Computed values

thallous chloride (TlCl) (Fm-3m, cubic), +2.25% [110]/[001] shear strain
functional: revPBE
strain energy per atom: 0.283 meV/atom
stress in shear: 0.107 GPa

Hf7CN6 (R-3m, rhombohedral)
functional: PET-OMat-S (machine-learned potential)
K0: 251 GPa

ZnMn5O8 (F-43m, cubic)
functional: MACE-MPA-0 (machine-learned potential)
remark: without LO-TO splitting
top zone-centre optical mode: 503 cm-1

Sn2Pb2Au (Ccc2, orthorhombic)
functional: PET-OMAD-S (machine-learned potential)
V/N: 27 Å³/atom